1. monoclinic Hf2ZrS2Se4 (Cm), two-dimensional structure, 1 layer: TPSS (remark: doubtful) electron band mass 0.41 m_e
2. cubic Ba2SnTiO6 (Fm-3m): RPBE electron band mass 0.46 m_e
3. monoclinic CdZn5Te2SSe3 (Cm): DFT-LDA electron band mass 0.09 m_e
4. triclinic Ge2SnSiO8 (P1): DFT (PBE) electron band mass 0.97 m_e
5. triclinic ordered Mg0.75Zn0.25Cl2 (P1): LAK electron band mass 0.45 m_e
6. Bi2Sb4Se6Te3 (C2/m), sheet, 1 layer: PBEsol+D3(BJ) electron band mass 0.10 m_e
7. rhombohedral KTaS3 (R3m): MS2 electron band mass 0.47 m_e
8. monoclinic SnPbSi2O8 (Pm): rSCAN electron band mass 0.32 m_e
9. rhombohedral In4AlGa3O12 (R3): PBE+D3 electron band mass 0.19 m_e
10. monoclinic ZrSSe (C2/m): rev-vdW-DF2 electron band mass 0.55 m_e
11. rhombohedral NiTiCl6 (R3), two-dimensional structure, 2 layers: DFT (PBEsol) (remark: doubtful) electron band mass 5.05 m_e
12. rhombohedral Lu6AlGaO12 (R-3): DFT (r2SCAN) electron band mass 0.45 m_e